First-principles data

CoCu3Sn6 [P21/c, monoclinic] by r2SCAN → mean density of states in a window of roughly ±0.4 eV centred on E_F 0.442 states/eV per atom
Pd7SnP2Te2 [I4/mmm, tetragonal], antimony replacing tellurium, 1 in 4 by mBEEF (remark: doubtful: the average over energy may be far from the value at the Fermi level itself, and can even change the other way) → mean density of states in a window of roughly ±0.4 eV centred on E_F 0.377 states/eV per atom
Co3Ni5Ge8 [Pm, monoclinic], antimony replacing germanium (site 2 of 8), 1 in 16 by PBEsol → mean density of states in a window of roughly ±0.4 eV centred on E_F 0.383 states/eV per atom
TaWN2 [P3m1, trigonal], selenium replacing nitrogen (next to 4 W), 6.25% Se by PBEsol (remark: doubtful: the cells may differ in a second way, such as a distortion that only some of them made, so their differences needn't come from the stated change) → mean density of states in a window of roughly ±0.4 eV centred on E_F 0.398 states/eV per atom
Ba2LaHfO6 [C2/m, monoclinic], neutral hafnium-on-barium antisite defect, 30-atom cell by AM05 → mean density of states in a window of roughly ±0.4 eV centred on E_F 0.634 states/eV per atom
ZrNbAlC [P63mc, hexagonal], tantalum replacing niobium, 1 in 8 by PBEsol → mean density of states in a window of roughly ±0.4 eV centred on E_F 0.351 states/eV per atom
VS [P-6m2], Ti substituting for V, 1 in 18 by PBEsol → mean density of states in a window of roughly ±0.4 eV centred on E_F 0.684 states/eV per atom
Ti5Nb2C6N [P1, triclinic] by r²SCAN+rVV10 → mean density of states in a window of roughly ±0.4 eV centred on E_F 0.271 states/eV per atom